First-principles data

Q: What does r2SCAN-D4//ωB97X-D3(BJ) give for the gas-phase dissociative ionization e⁻ + Hf(NH2)(NMe2)2 → Hf(NMe2)2⁺ + NH2 + 2 e⁻ (remark: not checked against measurements)?
A: The thermochemical reaction threshold ΔE(0 K) is 9.96 eV.

Q: What does ωB97M-V//ωB97X-D3(BJ) give for the gas-phase dissociative electron attachment e⁻ + SnH2Et2 → SnHEt2⁻ + H (remark: not checked against measurements)?
A: The thermochemical reaction threshold ΔE(0 K) is 1.56 eV.